Simulation summary

Crystal, Space group, Method, Result
CaFe2(P2O7)2, "P-1, triclinic", r2SCAN+U, average Bader volume of Ca 13.3 Å³; average Bader volume of Fe 7.5 Å³; average Bader volume of P 2.8 Å³; average Bader volume of O 15.2 Å³
Na2Pb3ZrS6, "C2/m, monoclinic", r2SCAN meta-GGA, average Bader volume of Na 9.4 Å³; average Bader volume of Pb 24.6 Å³; average Bader volume of Zr 13.0 Å³; average Bader volume of S 30.4 Å³
ordered CoAs0.75P0.25, "Pm, monoclinic", r2SCAN meta-GGA, average Bader volume of Co 10.2 Å³; average Bader volume of As 15.5 Å³; average Bader volume of P 14.3 Å³
Y6SnAs2Se3, "C2/m, monoclinic", r2SCAN+rVV10, average Bader volume of Y 16.1 Å³; average Bader volume of Sn 38.6 Å³; average Bader volume of As 33.5 Å³; average Bader volume of Se 32.9 Å³
Ba2Pt6SnSi, "C2/m, monoclinic", r2SCAN meta-GGA, average Bader volume of Ba 25.6 Å³; average Bader volume of Pt 23.9 Å³; average Bader volume of Sn 19.9 Å³; average Bader volume of Si 10.4 Å³
LaCuSiN, "P4/nmm, tetragonal", r2SCAN meta-GGA, average Bader volume of La 19.9 Å³; average Bader volume of Cu 14.2 Å³; average Bader volume of Si 12.9 Å³; average Bader volume of N 16.1 Å³
La2Fe2Sn2C, "C2/m, monoclinic", r2SCAN meta-GGA, average Bader volume of La 23.0 Å³; average Bader volume of Fe 15.6 Å³; average Bader volume of Sn 29.7 Å³; average Bader volume of C 14.9 Å³
Sc2Ni2Zn, C2/c, r2SCAN meta-GGA, average Bader volume of Sc 11.6 Å³; average Bader volume of Ni 18.6 Å³; average Bader volume of Zn 18.1 Å³
C9H11Cl3N6Pt, "P21/m, monoclinic", r2SCAN+rVV10, average Bader volume of Pt 13.5 Å³; average Bader volume of C 11.0 Å³; average Bader volume of N 10.9 Å³; average Bader volume of H 5.2 Å³; average Bader volume of Cl 29.3 Å³
La3Ni8Ag, R3m, r2SCAN meta-GGA, average Bader volume of La 18.9 Å³; average Bader volume of Ni 13.8 Å³; average Bader volume of Ag 17.8 Å³
ZrTa2Te6, "C2/m, monoclinic", r2SCAN+rVV10, average Bader volume of Zr 14.7 Å³; average Bader volume of Ta 16.0 Å³; average Bader volume of Te 34.7 Å³
GaTiSe3, P21/m, r2SCAN+rVV10, average Bader volume of Ga 14.3 Å³; average Bader volume of Ti 10.6 Å³; average Bader volume of Se 30.9 Å³
Pr2Ru3Ge5, "Ibam, orthorhombic", r2SCAN meta-GGA, average Bader volume of Pr 19.4 Å³; average Bader volume of Ru 19.2 Å³; average Bader volume of Ge 17.4 Å³
La2AuO4, Cmce, r2SCAN meta-GGA, average Bader volume of La 18.4 Å³; average Bader volume of Au 20.4 Å³; average Bader volume of O 13.2 Å³
C21H14ClFO2, "P-1, triclinic", r2SCAN+rVV10, average Bader volume of C 10.6 Å³; average Bader volume of H 6.3 Å³; average Bader volume of O 15.1 Å³; average Bader volume of Cl 28.9 Å³; average Bader volume of F 16.2 Å³
ordered Nb3In0.75Ga0.25, "Pmmm, orthorhombic", r2SCAN meta-GGA, average Bader volume of Nb 17.8 Å³; average Bader volume of In 20.7 Å³; average Bader volume of Ga 17.6 Å³
Ba7Bi2SbO2, "I4/mmm, tetragonal", r2SCAN+rVV10, average Bader volume of Ba 29.3 Å³; average Bader volume of Bi 60.9 Å³; average Bader volume of Sb 54.0 Å³; average Bader volume of O 16.5 Å³
Y4ZnAl, "P4/mmm, tetragonal", r2SCAN meta-GGA, average Bader volume of Y 23.2 Å³; average Bader volume of Zn 30.5 Å³; average Bader volume of Al 34.2 Å³
YZrCu4, "Pmmm, orthorhombic", r2SCAN meta-GGA, average Bader volume of Y 14.9 Å³; average Bader volume of Zr 15.1 Å³; average Bader volume of Cu 17.3 Å³
MgZn2-type YbMg2, -, r2SCAN meta-GGA, average Bader volume of Yb 24.0 Å³; average Bader volume of Mg 28.2 Å³
KYMgBr6, "P-31c, trigonal", r2SCAN+rVV10, average Bader volume of K 22.0 Å³; average Bader volume of Y 14.7 Å³; average Bader volume of Mg 6.0 Å³; average Bader volume of Br 41.9 Å³
C28H16Cu2FeN12, P-1, r2SCAN+rVV10, average Bader volume of Fe 7.6 Å³; average Bader volume of Cu 13.1 Å³; average Bader volume of C 10.6 Å³; average Bader volume of N 17.4 Å³; average Bader volume of H 6.1 Å³
TiRuAs, "P-62m, hexagonal", r2SCAN meta-GGA, average Bader volume of Ti 10.3 Å³; average Bader volume of Ru 17.0 Å³; average Bader volume of As 17.4 Å³
Ba4B8TeO19, Cc, r2SCAN meta-GGA, average Bader volume of Ba 23.4 Å³; average Bader volume of B 1.3 Å³; average Bader volume of Te 8.6 Å³; average Bader volume of O 13.3 Å³
Ca2Au3Bi, "P6/mmm, hexagonal", r2SCAN meta-GGA, average Bader volume of Ca 14.1 Å³; average Bader volume of Au 28.2 Å³; average Bader volume of Bi 31.6 Å³
La2RuRh3As4, "P-4m2, tetragonal", r2SCAN meta-GGA, average Bader volume of La 20.6 Å³; average Bader volume of Ru 18.6 Å³; average Bader volume of Rh 18.3 Å³; average Bader volume of As 17.6 Å³
Sc4P3S, "Cmmm, orthorhombic", r2SCAN meta-GGA, average Bader volume of Sc 10.5 Å³; average Bader volume of P 26.9 Å³; average Bader volume of S 25.3 Å³
La2FeCuN, "P4/mmm, tetragonal", r2SCAN meta-GGA, average Bader volume of La 22.8 Å³; average Bader volume of Fe 17.6 Å³; average Bader volume of Cu 25.4 Å³; average Bader volume of N 12.4 Å³
CsK2LiBr4, "Cmcm, orthorhombic", r2SCAN+rVV10, average Bader volume of Cs 41.1 Å³; average Bader volume of K 21.4 Å³; average Bader volume of Li 3.9 Å³; average Bader volume of Br 47.3 Å³
Ru2GeP, "P21/c, monoclinic", r2SCAN meta-GGA, average Bader volume of Ru 14.7 Å³; average Bader volume of Ge 13.5 Å³; average Bader volume of P 13.0 Å³
CsSbBr6, C2/m, r2SCAN+rVV10, average Bader volume of Cs 40.6 Å³; average Bader volume of Sb 15.1 Å³; average Bader volume of Br 38.1 Å³
MnPdAu4, "C2/m, monoclinic", r2SCAN meta-GGA, average Bader volume of Mn 11.3 Å³; average Bader volume of Pd 16.3 Å³; average Bader volume of Au 18.4 Å³